Calculated properties

[G0W0 with the Wannier-Mott model (from r2SCAN)] NaZn2InSe4 (R-3m) (remark: with the Wannier-Mott model standing in for that equation, estimated for the indirect exciton, with the direct one at 2.38 eV): computed G0W0+BSE optical gap = 2.23 eV